- LaFeSi (No. 129), (100)-oriented surface, 12.1 Å film: DFT (PBE) (remark: doubtful: it includes the strain energy of another functional's geometry) E_surf 1.37 J m⁻²
- Pd₂GeSi (No. 31), (100)-oriented surface, 3.5 Å film: DFT (PBEsol) E_surf 1.33 J m⁻²
- Ag5PS4I2 (Amm2): DFT (PBE) unit-cell parameter a 7.585 angstrom, b-axis lattice constant 11.32 angstrom, c 6.994 angstrom, mass density 5.265 g cm⁻³, nearest-neighbor distance averaged over all atoms 2.399 angstrom, mean separation ⟨d⟩ between iodine and its 3 closest neighbors 2.892 angstrom
- CsK2RbI2Br2 (I-4m2): DFT (PBE) G_Hill 5.24 GPa, Young's modulus (Voigt–Reuss–Hill average) 13.46 GPa, highest Gamma-point phonon wavenumber of the calculated cell 116.2 cm-1, mixing energy relative to CsRb₃I₂Br₂ and CsK₃I₂Br₂ in the I4/mmm structure -1.438 meV/atom, Poisson's ratio (Hill) 0.285, speed of sound (longitudinal, polycrystalline) 2.380 km/s